First-principles data

- krypton–platinum neutral-atom pair in isolation, lowest-energy state found, zero impact parameter, as a function of c.m. collision energy: scalar-relativistic r²SCAN (remark: not checked against measurements; lacks spin-orbit coupling, which matters here) minimum approach distance at an energy of 1 eV 2.024 Å, minimum approach distance at an energy of 3 eV 1.874 Å, minimum approach distance at an energy of 10 eV 1.664 Å, minimum approach distance at an energy of 30 eV 1.441 Å, minimum approach distance at an energy of 100 eV 1.178 Å
- amorphous In-Zn oxide (In:Zn = 1:5), Zn atom (bonded to 4 O; 2.90 Å from the defect) at an O vacancy (charge +2; the missing O was bonded to 4 Zn; nearest metals Zn at 1.7 Å, Zn at 2.1 Å, Zn at 2.9 Å, Zn at 2.9 Å and Zn at 3.0 Å): HSE06 on r²SCAN geometries (remark: such values missed their lab check; a learned potential made the glass) ⁶⁷Zn quadrupolar coupling constant C_Q 28.1 MHz
- HCl adsorbed on bare IrO2(110), coverage 0.83 per nm², intact: vdW-DF2 (remark: the same calculation in r2SCAN+rVV10 missed its lab check; the search probably missed a loosely bound state; distant slab atoms move, so it may depend on the cell's size; the thin slab distorts; at best metastable, as a reacted form is lower in r2SCAN+rVV10; a bond of the surface opens) Ead (negative values indicate attraction to the surface) 2.72 eV
- AlN, iridium on the aluminum site (Ir_{Al}), q = +2, without phonon-carrier scattering, orientational average: HSE06 (partly with r²SCAN force constants) + T-matrix and Boltzmann transport (remark: the same calculation in r2SCAN missed its lab check on dopants that give free carriers; the defect's scattering is probably a little low; from a small supercell, whose images affect the defect strongly) lattice thermal conductivity at 300 K for a defect concentration of 1 × 10¹⁷ cm⁻³ 336 W m⁻¹ K⁻¹, lattice thermal conductivity κL (300 K, 1e18 defects/cm³) 312 W m⁻¹ K⁻¹, phonon contribution to the thermal conductivity at 300 K with 1 × 10¹⁹ defects per cm³ 232 W m⁻¹ K⁻¹, kph (300 K, defect conc. 1e20 cm⁻³) 97.6 W m⁻¹ K⁻¹, phononic thermal conductivity at 300 K with 1 × 10²¹ defects per cubic centimetre 23.3 W m⁻¹ K⁻¹
- a-InGaZnO (In:Ga:Zn = 1:1:2), Ga atom (with a share of the trapped electrons; neighbours O at 1.86, 1.92 and 1.95 Å; nearest metal Zn at 2.41 Å; 3.28 Å from the defect) at interstitial H (charge -1; as a hydroxyl; nearest metals Zn at 2.3 Å, Zn at 2.3 Å, Ga at 2.5 Å, Ga at 2.8 Å and In at 3.0 Å): r²SCAN ΔSCF (remark: not checked against measurements; a learned potential made the glass; metals trap two of the electrons, and in HSE06 such forms are almost never as stable as charge +1; without the cell's charged background, about 0.2 eV higher per unit of positive charge) Ga 2p chemical shift in binding energy, referenced to the average of all Ga sites in the defect-free film -0.51 eV
- BH3 adsorption complex on clean Ru(0001), molecularly adsorbed at 0.99 per nm²: RPBE closest bonding distance of adsorbate B to surface Ru 2.16 Å
- aqueous Si(NH2)3-CH2SiH3 + HF2⁻ reaction (Si–C cleavage, SiCN cluster model), 1 M etchant, 3 more waters treated explicitly, associative channel: r²SCAN-D4/SMD//B3LYP-D4 (remark: this method missed its lab check) Gibbs free energy of the reactant complex relative to the separated reactants at 25 °C 8.0 kJ/mol, relative Gibbs energy of TS1 (Si-F formation, 25 °C, separated reactants taken as zero) 22.2 kJ/mol, relative Gibbs energy of intermediate 1 (adduct, 25 °C, separated reactants = 0) -25.7 kJ/mol, Gibbs free energy ΔG at 25 °C of the second transition state, in which the Si–O bond forms and hydrogen is transferred, referenced to infinitely separated reactants 59.2 kJ/mol, G(INT2, adduct) − G(separated reactants) at 25 °C -14.6 kJ/mol, Gibbs energy of the third transition state relative to the separated reactants (Si-C breaks and H transfer, 25 °C) 81.2 kJ/mol
- a (110) superlattice of perovskite SrTiO3 and BaTiO3, 2 and 2 cation planes in turn, stress-free, space group Pc, pseudocubic axes a ≤ b: DFT-PBEsol (remark: the same calculation in PBEsol on the r2SCAN+rVV10 structure missed its lab check) ion-clamped dielectric constant in the a direction 6.08, b-axis optical permittivity 6.08, ε∞ along c 6.16
- gas-phase dissociative ionization e⁻ + AlCl(NEt2) → Al(NEt2) + Cl⁺ + 2 e⁻: ωB97M-V//ωB97X-D3(BJ) (remark: not checked against measurements) reaction threshold energy from thermochemistry at 0 K 16.19 eV
- GaInO4Zn (P2/m), vacancy-lithium pair (V_{O}–Li_{Zn}), Ga and Zn ordered in rows, charge 0, spin 1/2, on the O site with 3 In and 1 Zn at a mean 2.12 Å, about Cs symmetry, nucleus: O with 1 Zn at 2.03 Å and 3 In at 2.13 to 2.19 Å, 3.94 Å from the atom with the most spin: r²SCAN on HSE06 geometries (remark: this charge is never the stable one) ¹⁷O nuclear quadrupole coupling e²Qq/h 1.38 MHz, N↑ − N↓ in the atom's Voronoi cell 0.073 electrons
- a-InGaZnO (In:Ga:Zn = 3:1:2), H atom (neighbours Zn at 1.73 Å (which has 4 O), In at 1.87 Å (5 O); nearest O at 2.36 and 2.39 Å) at interstitial H (charge 0; as H on metal; nearest metals Zn at 1.7 Å, In at 1.9 Å, In at 2.8 Å, Zn at 2.9 Å and Zn at 3.0 Å): LAK on r²SCAN geometries (remark: a learned potential made the glass; the structure isn't a minimum in HSE06; this form is never the stable one in HSE06) site-projected s spin magnetisation (PAW sphere) 0.089 electrons
- glassy Al2SiO5, reaction Al-O + H2O → Al-OH + H-O of one molecule with one Al-O bond, on average for 3 bonds taken as representative: rev-vdW-DF2 on r²SCAN+rVV10 geometries (remark: barely checked against measurements; a learned potential made the glass; probably about 0.2 eV too low, to judge by coupled cluster on molecules; the search is unsure in glasses with a metal; at some sites the attacked bond doesn't fully break) transition-state energy relative to the gas-phase molecule and pristine glass 1.78 eV
- Mo_6 cluster on 1L-WSe2, lowest-energy structure found, unreacted with the surface: DFT-PBEsol (remark: the same calculation in r2SCAN+rVV10 missed its lab check) island binding energy per atom with respect to well-separated adatoms (> 0 if bound) 3.41 eV, energy to remove one atom from the cluster as an isolated adatom 4.71 eV, energy per atom relative to the bulk metal 2.76 eV, per-atom atomization energy of the supported cluster, to free atoms and the bare surface 4.36 eV, fragmentation energy into adsorbed clusters of 3 and 3 atoms 6.17 eV
- elementary step Al(CH3CH(CH2)CH3)2* + TiF4* → Al(CH3CH(CH2)CH3)2F* + TiF3* on γ-TiAl(110) with Al termination: optB88-vdW//rev-vdW-DF2 (remark: this method puts whole depositions too far uphill) ΔE_rxn (species adsorbed separately) 0.42 eV
- m-Hf0.5Zr0.5O2 (-111) slab in vacuum (P21/c, 5 cation layers), Hf/Zr in alternate layers, double-sided adsorption, 1 H2O per side, cell area 44 Å²: one-shot HSE06 on r²SCAN+rVV10 orbitals and geometries (remark: not checked against measurements; sensitive to the arrangement of H) IE shift vs. bare film (from bulk Ev, avg. of both faces) -0.48 eV
- amorphous-SiO2/β-Ga2O3(010) stack, Ga atom (bonded to 4 O at 1.83 to 1.85 Å; 5.4 Å into the β-Ga2O3 from the interface) in a stack: r²SCAN ΔSCF on HSE06 geometries (remark: atoms' shifts narrowly missed their lab check; one small model of the interface) EB(Ga 2p) − mean EB(Ga 2p, β-Ga2O3 interior) 0.03 eV
- gas-phase reaction AlH2(CH3O) → AlH2 + CH3O: a collision-limit estimate on CCSD(T)//PBE0-D3(BJ) with Lindemann falloff (remark: not checked against measurements) lg(k_upper / s⁻¹) at 300 °C, 100 Pa of N2 -26.5
- ferroelectric LiNbO3 (R3c), ruthenium on the lithium site (Ru_{Li}): DFT (r2SCAN) (remark: the spin is unsure) N_unpaired (q = +1) 0.0, N_unpaired (q = -1) 0.0, local magnetic moment on the Ru atom in charge state +6, within its PAW sphere 0.70 μ_B, local magnetic moment on the Ru atom in charge state +5, within its PAW sphere 1.37 μ_B, local magnetic moment on the Ru atom in charge state +4, within its PAW sphere 2.07 μ_B, local magnetic moment on the Ru atom in charge state +3, within its PAW sphere 1.57 μ_B
- the gas-phase ligand exchange NbF5 + Al(N(CH3)2)3 → Nb(N(CH3)2)F4 + Al(N(CH3)2)2F: ωB97M-V//ωB97X-D3(BJ) (remark: not checked against measurements) enthalpy of reaction at 298 K -60.0 kJ/mol, Gibbs free energy of the products relative to the reactants at 100 °C and 1 bar -73.5 kJ/mol, Gibbs free energy of the products relative to the reactants at 200 °C and 1 bar -76.8 kJ/mol, Gibbs free energy of the products relative to the reactants at 300 °C and 1 bar -80.1 kJ/mol, Gibbs free energy of the products relative to the reactants at 400 °C and 1 bar -83.3 kJ/mol
- glassy Na2Si2O5, reaction Na-O + H2O → Na-OH + H-O of one molecule with one Na-O bond, at one 2.2 Å bond picked for a low transition state and for a low product, with the attacked Na bonded to 3 O, and the leaving O to 1 Si and 2 Na at angles of 87° and 145° to the bond: r²SCAN+rVV10 (remark: a learned potential made the glass; other bonds change too; rough, as the saddle's unstable mode wasn't resolved; the product is barely a minimum) ZPE(TS) − ZPE(free gas) − ZPE(empty glass) 0.07 eV
- wurtzite GaN (P63mc), interstitial H next to interstitial H, charge 0, C3v symmetry, local vibrational mode: the highest of 3, mainly a stretch of H-H: DFT (r2SCAN) fraction of the mode's kinetic energy on the other of the two defect H atoms 0.51, proportion of the vibrational mode's kinetic energy carried by one atom of the defect's hydrogen pair 0.49, inclination to the c axis of the motion of the other atom of the defect's hydrogen pair 0 degrees
- aluminum- and gallium-doped Pca2_1 Hf0.5Zr0.5O2 with the two dopants on 3.12% and 3.12% of the cation sites respectively and 1.56% of the O sites vacant for charge compensation, mechanically free, single Hf15Zr15AlGaO63 SQS, monodomain, long axis as 1, polarization as 3, sign of P taken from the fluorite reference: DFT (LDA) (remark: not checked against measurements) stiffness matrix element C44 66 GPa, stiffness matrix element C55 66 GPa, stiffness matrix element C66 107 GPa
- Ta at a Σ = 13 (510)[001] symmetric tilt GB in body-centred cubic Mo, solute concentration at the boundary of 1 atom/0.76 nm²: RPBE (remark: the same calculation in r2SCAN missed its lab check) segregation energy at the preferred site with respect to the substitutional position in bulk Mo (negative = exothermic) -0.35 eV
- SOCl2 adsorbed on bare C54-TiSi2(001), coverage 0.64 per nm², reacted: split into S (on Si and Ti), O (on Si and Ti) and 2 × Cl (on Ti), 1 S-O and 2 S-Cl bonds opened: r²SCAN+rVV10 (remark: the thin slab distorts; the surface is metastable, as it has a lower form) q_Bader(adsorbate), summed over its original atoms -4.02 e, ΔWF on adsorption 0.85 eV
- amorphous Ga-Zn-O with Ga:Zn = 1:5, Zn atom (bonded to 4 O; 3.35 Å from the defect) at an O vacancy holding one H (charge -1; as H on metal; the missing O was bonded to 4 Zn; nearest metals Zn at 1.4 Å, Zn at 1.6 Å, Zn at 1.8 Å, Zn at 2.2 Å and Zn at 3.6 Å): DFT (r2SCAN) (remark: not checked against measurements; a learned potential made the glass; metals trap two of the electrons, and in HSE06 such forms are almost never as stable as charge +1; without the cell's charged background, about 0.2 eV higher per unit of positive charge; with the core hole its sign may differ) ΔEB(Zn 1s, initial state) with respect to the pristine-film Zn average -0.06 eV, Zn 1s binding energy shift in the initial-state approximation, relative to the same atom without the defect 0.03 eV
- bare monoclinic HfO2(-111), surface Hf atom (bonded to 6 O, and to O of the adsorbate; 1.1 Å below the adsorbate-free surface's top heavy atom) beside intact adsorbed N2O, coverage 0.76 per nm²: HSE06 ΔSCF on r²SCAN+rVV10 geometries (remark: its lab check passed, but had no case like this; its calibration, in a metal, may not carry over; less sure for a transition metal in a compound) hafnium 4f7/2 ionisation energy referred to the adsorbate-free surface's vacuum level after calibration against a single measured line 21.87 eV
- a regular Si-N bond near the interface of Si3N4 on the polar faces of GaN, 1.1 Å into the amorphous Si3N4 from interface 2, the N face, (000-1), of GaN against Si3N4, total charge 0, reaction: Si-N + H2O → Si-OH + H-N: HISS (remark: one path at one site in one model; the bonds that change differ from those named; an end point may not be fully relaxed; may include a change elsewhere in the stack; a higher saddle may be missing; more than one step, with one saddle converged; not checked against measurements) saddle-point energy relative to the neutral site and H2O at infinite separation 1.54 eV
- gas-phase ion-pair formation e⁻ + Hf(iPr)Cl3 → HfCl3⁻ + iPr⁺ + e⁻: r²SCAN-D4//ωB97X-D3(BJ) (remark: not checked against measurements) reaction threshold energy from thermochemistry at 0 K 9.13 eV
- bare Cu(111), ordered monolayer of the thiol C7H8S (R-SH → RS* + ½ H2, R = benzyl), 4.55 molecules per nm², 2 per cell: BEEF-vdW on rev-vdW-DF2 geometries (remark: this kind of calculation missed its lab check; without the metal adatoms that real thiolates bind; such changes were mostly too negative) work function shift ΔΦ on coating -1.00 eV
- beta-Ga2O3 (C2/m), vacancy of Ga next to interstitial H, charge -1, spin 1/2, on the Ga site with 4 O at a mean 1.84 Å, about Cs symmetry, nucleus: Ga with 6 O at 1.92 to 2.09 Å, 1.98 Å from the atom with the most spin, mean of 2 alike: PBEsol on HSE06 geometries ⁶⁹Ga quadrupole coupling constant 10.8 MHz, N↑ − N↓ in the atom's Voronoi cell -0.006 electrons
- Hf-alloyed RP Sr3Ti2O7 (1 Ti → Hf per 2 f.u.), stress-free, space group C2, the ideal Ruddlesden-Popper cell's axes a ≤ b: PBEsol on r²SCAN+rVV10 geometries (remark: not checked against measurements) a-axis Born effective charge averaged over the Ti atoms 6.78 e, average Z*bb(Ti) 6.78 e, Born effective charge along c averaged over all Ti ions 5.71 e, a-axis Born effective charge averaged over the O atoms -2.94 e, average Z*bb(O) -2.94 e, Born effective charge along c averaged over all O ions -2.77 e
- CHNH2* dissociation to CHNH* + H* on the NiAl(110) surface exposing both Al and Ni: harmonic transition-state theory on rev-vdW-DF2 (remark: this method missed its lab check on barriers) log₁₀ of the forward rate constant kf (s⁻¹) at 200 °C 4.7, log₁₀ of the forward rate constant kf (s⁻¹) at 300 °C 6.2, log₁₀ of the forward rate constant kf (s⁻¹) at 400 °C 7.3, common logarithm of the rate constant of the back reaction in s⁻¹ per site, at 300 °C and unit coverages 2.3